First-principles data

In$_3$SbSe$_2$ in I4/mmm (+1.6% uniaxial strain along [110]) was studied in r2SCAN meta-GGA (remark: without LO-TO splitting), where its highest zone-center phonon frequency equals 156 cm⁻¹. Within PET-OMat-S (machine-learned potential), AgGeBi in P3m1 (on the lattice of AuGeBi) (remark: doubtful: it relaxed to a cell whose proportions differ from the given one's by over 8%) is found to have a lowest optical phonon at the zone centre (negative if imaginary) of 54.19 cm⁻¹. Within HSE06 hybrid DFT, Mn$_3$ZnC in Pm$\bar{3}$m (+2.4% biaxial strain in the (110) plane) (remark: doubtful) is found to have an energy relative to the unstrained cell of 11.82 meV/atom. Within r2SCAN+D3(BJ)-ATM, Mg$_2$Sb$_2$O$_7$ in C2/m is found to have a formation energy of -2.00 eV per atom. InB4As2P3 in R3m was studied in MACE-MPA-0 (machine-learned potential) (remark: doubtful: it relaxed to a cell whose proportions differ from the given one's by over 8%; without LO-TO splitting), where its highest zone-center phonon frequency equals 596 cm⁻¹. Y$_2$Ir$_3$Zn in R$\bar{3}$m was studied in r2SCAN+SOC, where its formation energy equals -0.79 eV per atom. Within r2SCAN meta-GGA, Rb$_2$Au$_2$Se$_3$S in Amm2 is found to have a density of 5.925 g/cm³, a mean distance to the nearest neighbour of 2.712 Å, a lattice constant a of 3.675 Å, a lattice constant b of 11.17 Å, a lattice constant c of 11.38 Å and a mean distance from S to its 2 nearest neighbours of 2.398 Å. Within GGA-PBEsol, B$_4$As$_3$P in P$\bar{4}$3m is found to have a mean electron effective mass of 0.30 electron masses. HgZn$_5$S$_4$Te$_2$ in R3 was studied in PET-OMAD-S (machine-learned potential), where its bulk modulus equals 61 GPa. MgCdSSe in P3m1 (+3% biaxial strain in the (0001) plane, other dimensions held) was studied in r2SCAN meta-GGA, where its energy relative to the unstrained cell equals 17.06 meV/atom and its mean in-plane stress, positive in tension equals 3.318 GPa. Within PET-OMat-S (machine-learned potential), LaZnPO in R$\bar{3}$m is found to have an elastic constant C44 of 46.75 GPa, a Poisson's ratio (Hill average) of 0.270, a longitudinal speed of sound in a polycrystal of 5.300 km/s, a transverse speed of sound in a polycrystal of 2.976 km/s and an elastic Debye temperature of 371.6 K. Within GGA-PBEsol, Ge4STe3 in R-3m is found to have a volume of 23.9 Å³ per atom. Within GGA-PBEsol, HgTlInSnI$_4$ in Cm is found to have a bulk modulus of 18 GPa. Within GLLB-SC, MgZn$_2$S$_3$ in P3m1 (+1% biaxial strain in the (0001) plane) is found to have a calculated band gap of 3.93 eV. Ca3Mg in Pm-3m was studied in HSE06 hybrid DFT (remark: doubtful), where its mean Fermi velocity equals 5.034 10⁵ m/s. Within SCAN, Sr$_2$ZnHg$_3$Al$_4$ in Amm2 (remark: doubtful: it includes the strain energy of another functional's geometry) is found to have an energy of mixing from SrZn2Al2 and SrHg2Al2 in the I4/mmm structure of -8.762 meV/atom.